First-principles data

| Formula | Space group | Theory | Result |
|---|---|---|---|
| cesium tetrafluoroaluminate | P4/mmm, tetragonal | the RPA on formation and cohesion (on PBEsol's orbitals) | formation energy E_f at the RPA level -3.57 eV/atom; atomisation energy per atom within the random phase approximation (RPA) 4.61 eV/atom |
| Al3Ni2Lu | P6/mmm, hexagonal | PBE | modulus of rigidity 70 GPa; E-modulus 176 GPa |
| BeK2Cs2P2 | R-3m, rhombohedral | r2SCAN+rVV10 | volume 35.6 Å³/atom |
| Th2ONTe2 | Immm, orthorhombic | r2SCAN+rVV10 | volume 23.4 Å³/atom |
| FePb3As8O24 | P2/m, monoclinic | r2SCAN+U+rVV10 | ΔH_f -1.46 eV/atom |
| RbY3Te5 | C2/m | r2SCAN+rVV10 | magnetization M 0.00 μB/atom |
| ScSeBr | P3m1 | HSE06 | calculated smallest direct band-gap energy E_g,dir 3.62 eV |
| YLiS2 | R-3m, rhombohedral | r2SCAN | volume 20.4 Å³/atom |
| defect chalcopyrite CdIn2Se4 | I-4 | r2SCAN | volume 29.4 Å³/atom |
| zircon-type europium arsenate | - | PBE | ρ 5.62 g/cm^3; decomposition energy (negative if stable) -161 meV atom⁻¹; cohesive energy 4.96 eV/atom; density of states at the Fermi energy 1.54 per eV per atom |
| Ru2MnZr | Fm-3m, cubic | r2SCAN | ρ 9.32 g/cm^3; decomposition energy (negative if stable) 50 meV atom⁻¹; cohesive energy 5.75 eV/atom; density of states at the Fermi energy 0.67 per eV per atom |
| MoWO4 | Cmmm, orthorhombic | r2SCAN+U | volume 11.8 Å³/atom |